First-principles data

K3Na3Bi7Te14 (0001) (#148)
functional: r2SCAN+rVV10
γ_surf: 0.38 J m-2

Ti3VC4 (#166)
functional: r²SCAN
net magnetic moment μ: 0.00 Bohr magnetons per atom

OsSeS (#146)
functional: r²SCAN
ΔEf: -0.37 eV per atom

BiCmV6O18 (P1)
functional: r²SCAN
ΔEf: -2.51 eV per atom